Calculated properties

## a Si dangling bond (backed by two Si and one O) near the interface of HfSiO4 on Si(001), 0.6 Å into the Si from interface 2, the lower (001) face of Si against HfSiO4, total charge 0, reaction: Si• + HF → Si-F + H
LC-ωPBE results
remark: one path at one site in one model; the released atom ends up bonded, not free; an end point may not be fully relaxed; more than one step, with one saddle converged; not checked against measurements
back-reaction barrier, Eb,rev: 2.22 eV